## amorphous InGaZnO4, O atom (neighbours Ga at 1.84 Å (which has 4 O), Ga at 1.90 Å (4 O), In at 2.24 Å (4 O); 3.72 Å from the defect) at an O vacancy holding one H (charge 0; as H on metal; the missing O was bonded to 3 In and 1 Zn; nearest metals Zn at 1.8 Å, In at 1.9 Å, In at 2.3 Å, In at 2.3 Å and Ga at 3.5 Å)
LAK on r²SCAN geometries results
remark: not checked against measurements; a learned potential made the glass; it may ionize in a larger cell; this form is never the stable one in HSE06
isotropic component of the ¹⁷O hyperfine tensor: -61.6 MHz
oxygen-17 principal hyperfine parameter A of smallest magnitude: -55.7 MHz
intermediate-magnitude ¹⁷O A-tensor principal component: -56.0 MHz
largest-magnitude ¹⁷O A-tensor principal component: -73.2 MHz